Simulation summary

TlAgBe$_2$F$_6$ (#15)
functional: r2SCAN
n-type DOS effective mass: 1.6 m_0
effective conduction band density of states (300 K): 5.1e+19 cm^-3
E$_{CB2}$ − E$_{CB1}$: 0.54 eV
effective mass (holes): 15 m_0
m*$_{DOS}$,h: 14 m_0
effective density of states in the valence band at 300 K: 1.3e+21 cm^-3